GGA-PBEsol run on SnGe2Te3 [#164] finished: unit-cell edge length a = 4.252 Å, lattice constant c = 10.45 Å, volumetric mass density = 6.564 g/cm3, ⟨dNN⟩ = 2.985 Å, minimum first-shell distance around Sn = 3.114 Å, maximum first-shell bond length around tin = 3.114 Å
GGA-PBE run on Heusler SnFe2Ti [#225], -1.5% biaxial strain in the (001) plane (remark: doubtful) finished: electronic density of states near the Fermi level (within about 0.2 eV) = 0.123 states/eV per atom